cinnabar-type cadmium(II) telluride
functional: GW (G0W0 from PBE)
remark: doubtful: the step to a band edge, which was taken from another method's bands, may not hold here
calculated Eg: 0.69 eV
observed: CdTe (F-43m): band gap 1.56 eV (bulk)

rhombohedral diiron trioxide (Fe₂O₃) (R3̄c), +1.5% isotropic strain within the (101̄0) plane
functional: PBEsol
calculated Eg: 0.00 eV
observed: Fe2O3 (hematite, R-3c): band gap 2.1 eV (n-type)

rhombohedral silver tantalate (AgTaO₃) (R3̄c)
functional: LDA
calculated Eg: 1.62 eV

monoclinic Ta₅Hf₂N₇ (C2/m), same cell size and shape as Hf₂Ru₅N₇
functional: r2SCAN+SOC
calculated Eg: 0.00 eV